Simulation summary

Calculations on AuGa₄PdZr₂ in Amm2 with MACE-MPA-0 (machine-learned potential) yield a lowest zone-center optical phonon frequency (negative if imaginary) of 68.58 cm-1. Calculations on Al₃Cu₃Rh in R3m with r2SCAN+rVV10 yield a near-Fermi-level density of states (DOS, window half-width ≈ 0.2 eV) of 0.380 states/eV per atom. With HSE06+D3, we obtain for ordered In₀.₈₇₅Ga₀.₁₂₅Te₀.₃₇₅Se₀.₆₂₅ in P3m1 (-1.5% biaxial strain in the (0001) plane) a calculated band gap Eg of 0.84 eV. With DSH, we obtain for La₂MgO₆Sn in R3̄ a calculated Eg^dir of 7.133 eV. Calculations on YCo2In in P63/mmc with PBEsol+SOC yield a net magnetization of 0.44 μB per atom. With r2SCAN, we obtain for B20 GeMn (-3% uniaxial strain along [001]) a net magnetization of 1.09 μB per atom. In the lab, unstrained GeMn (B20, P213) shows a saturation moment per atom of 0.95 μB (in a saturating field, 5 K, approximate; field-induced technical saturation above about 13 T, helimagnet, magnetization curves). Calculations on CoCu₁₅ in P6̄m2 with PBEsol (remark: without LO-TO splitting) yield an ω_max(Γ) of 267 cm-1. With r2SCAN, we obtain for PSb₂Y₃ in P3̄m1 (+1.5% biaxial strain in the (0001) plane, other dimensions held) an average distance from each atom to its closest neighbor of 3.014 angstrom, a minimum distance from P to its nearest neighbors of 2.933 angstrom and a largest P–ligand distance in the first coordination shell of 2.933 angstrom. Calculations on Cd₂FeSeTe₂ in C2/m with PBEsol (remark: doubtful: the cells may differ in a second way, such as a distortion that only some of them made, so their differences needn't come from the stated change) yield an average distance from each atom to its closest neighbor of 2.612 angstrom, a unit-cell parameter a of 7.145 angstrom, a unit-cell parameter b of 12.16 angstrom, a c of 7.133 angstrom, a conventional-cell β of 113.7 degrees and an average Cd-site bond length (6 nearest neighbors) of 2.958 angstrom. With r2SCAN, we obtain for Au₈In in I4/mmm (-0.75% uniaxial strain along [110]) a unit-cell parameter a of 8.757 angstrom, a c of 4.209 angstrom, a ρ_calc of 17.40 g/cm³, an average distance from each atom to its closest neighbor of 2.918 angstrom, a minimum distance from In to its nearest neighbors of 2.920 angstrom and a largest In–ligand distance in the first coordination shell of 2.957 angstrom. Calculations on Ir₆TiV in P6̄m2 with LDA yield a calculated band gap Eg of 0.00 eV. Calculations on MnPt₇ in Cmmm (-1.5% biaxial strain in the (001) plane) with mBEEF yield a near-Fermi-level density of states (DOS, window half-width ≈ 0.2 eV) of 1.058 states/eV per atom, a spin polarization around the Fermi energy of 14.54 % and a maximum local spin moment of 4.069 μB.